compound & space group & system & theory & remark & formation energy [eV] \\
\hline
Sc2AlN3 & Immm & neutral N vacancy (site 1 of 2), 30-atom cell, from the pure elements & PBE & - & 3.1 \\
W2MoS6 & - & neutral Mo-on-S antisite (next to 2 Mo and 1 W) in a sheet, 27-atom cell, from the pure elements & PET-OMat-S (machine-learned potential) & - & 5.3 \\
H1 Li1 O1 & - & neutral O vacancy in a sheet, pure-element reservoirs, 24-atom supercell & PBE & - & 4.1 \\
B2 MgAu & - & neutral Mg vacancy, Mg-rich limit, 32-atom supercell & PBEsol & - & 2.0 \\
Hf1 O4 Ti1 & Pc & neutral Hf antisite on the Ti site, pure-element reservoirs, 24-atom supercell & r2SCAN & doubtful: it includes the strain energy of another functional's geometry & -1.0 \\
Mg6CdFeO8 & P4/mmm & neutral Fe-on-Mg antisite (site 3 of 3), 32-atom cell, from the pure elements & PBEsol & doubtful: it includes the strain energy of another functional's geometry & 3.6 \\
Ge1 Si3 W2 & Cmmm & neutral H interstitial defect, pure-element reservoirs, 24-atom supercell & PBEsol & - & 1.2 \\
Fe1 La1 Si1 & P4/nmm & neutral Fe vacancy, pure-element reservoirs, 24-atom supercell & LAK & doubtful: it includes the strain energy of another functional's geometry & 0.6 \\
Mo1 N3 Nb2 & P$\bar{6}$m2 & neutral Nb vacancy, pure-element reservoirs, 24-atom supercell & LDA & doubtful: it includes the strain energy of another functional's geometry & 3.2 \\
Mo1 Te4 W1 & P$\bar{6}$m2 & neutral Mo antisite on the W site, pure-element reservoirs, 24-atom supercell & LDA & doubtful: it includes the strain energy of another functional's geometry & -0.6 \\
Cu1 P1 Sr1 & P6$_3$/mmc & neutral Cu interstitial, pure-element reservoirs, 24-atom supercell & SCAN & doubtful: it includes the strain energy of another functional's geometry & 3.0 \\
C1 Ta1 Zr2 & P6$_3$/mmc & neutral Ta interstitial, pure-element reservoirs, 32-atom supercell & PBEsol & - & 1.9 \\
As1 In4 P1 Sb2 & P3m1 & neutral Sb antisite on the As site, 32-atom supercell, -0.75% in-plane biaxial strain, (0001)-oriented in the ordered crystal's frame, pure-element reservoirs & r2SCAN+rVV10 & doubtful: it includes the strain energy of another functional's geometry & 0.4 \\
Cd1 Mg1 S2 & P3m1 & neutral Cd vacancy, pure-element reservoirs, 36-atom supercell & PBE & - & 4.2 \\
HfZr3SSe7 & P3m1 & neutral Hf-on-Zr antisite (site 1 of 3), 36-atom cell, from the pure elements & MACE-MPA-0+D3(BJ) (machine-learned potential) & - & -0.1 \\
ScInAl2N4 & R3m & neutral N vacancy (next to 3 Al and 3 Sc), 32-atom cell, from the pure elements & MS2 & doubtful: it includes the strain energy of another functional's geometry & 4.4 \\
Ir1 Pt1 Si2 & Pmc2$_1$ & neutral Si vacancy (next to 4 Ir, 2 Pt and 2 Si), pure-element reservoirs, 32-atom supercell & vdW-DF-C09 & doubtful: it includes the strain energy of another functional's geometry & 3.3 \\
WTiS2Te2 & P-6m2 & neutral W-on-Ti antisite, 24-atom cell, from the pure elements & PBE+D3(BJ) & - & 1.8 \\
Ga1 In1 N2 & R3m & neutral In interstitial, pure-element reservoirs, 28-atom supercell & r2SCAN+D4 & - & 6.4 \\
Bi1 O2 Y2 & I4/mmm & neutral Y vacancy, pure-element reservoirs, 25-atom supercell & r2SCAN & - & 7.8 \\
Ga1 In1 O3 & Cm & neutral In antisite on the Ga site (6-fold site), pure-element reservoirs, 30-atom supercell & SevenNet-0 (machine-learned potential) & - & 0.4 \\
Bi1 Sb3 Te6 & P1 & neutral Te vacancy (site 5 of 6), pure-element reservoirs, 30-atom supercell & LDA & doubtful: it includes the strain energy of another functional's geometry & 1.6 \\
As3 In4 P1 & Amm2 & neutral In vacancy (next to 4 As), pure-element reservoirs, 32-atom supercell & PBE & doubtful: it includes the strain energy of another functional's geometry & 2.7 \\
1T-PtSe$_2$ & - & neutral Pt interstitial, -2% biaxial (0001) strain, 27-atom supercell, Pt-rich conditions & PET-OMat-S (machine-learned potential) & doubtful: it includes the strain energy of another functional's geometry & 2.7 \\
RuAl & P4/mmm & neutral Ru-on-Al antisite, under -2.4% of biaxial strain in the (001) plane, 32-atom cell, Al-rich & PBEsol & - & 3.6 \\
Mo2 S3 Se1 & P$\bar{3}$m1 & neutral S vacancy (site 3 of 3), pure-element reservoirs, 36-atom supercell & MACE-MPA-0+D3(BJ) (machine-learned potential) & - & 3.0 \\
As4 Ge3 & P$\bar{4}$3m & neutral As vacancy, Ge-rich limit, 28-atom supercell & PW91 & doubtful: it includes the strain energy of another functional's geometry & 1.4 \\
O16 Si3 Sn9 & C222 & neutral Sn vacancy (site 2 of 3), pure-element reservoirs, 28-atom supercell & r2SCAN+rVV10 & doubtful: it includes the strain energy of another functional's geometry & 3.4 \\
Ge1 Hf1 Zn2 & P4/mmm & neutral Ge vacancy, pure-element reservoirs, 32-atom supercell & r2SCAN & doubtful & 0.8 \\
Ba2 O6 Ti1 Zr1 & P4mm & neutral O vacancy (next to 1 Ti), pure-element reservoirs, 30-atom supercell & MACE-MPA-0 (machine-learned potential) & - & 5.0 \\
GeSi2O6 & C2 & neutral Ge vacancy, 36-atom cell, from the pure elements & SevenNet-0 (machine-learned potential) & - & 12.5 \\
monoclinic Ag$_2$CO$_3$ & - & neutral Ag interstitial, pure-element reservoirs, 36-atom supercell & PBE & doubtful: it includes the strain energy of another functional's geometry & 3.1 \\